Calculated properties

fluorite HfH₂ (Fm-3m, cubic) by DFT-r2SCAN => magnetic moment per atom 0.00 μ_B/atom
sodium nickel phosphide (Na₂NiP₂) (Cmcm, orthorhombic) by r2SCAN+rVV10 => magnetic moment per atom 0.00 μ_B/atom
TiCsOF₃ (P31m, trigonal) by r2SCAN+rVV10 => magnetic moment per atom 0.00 μ_B/atom
CsCN (R3m, rhombohedral) by r2SCAN+rVV10 => magnetic moment per atom 0.00 μ_B/atom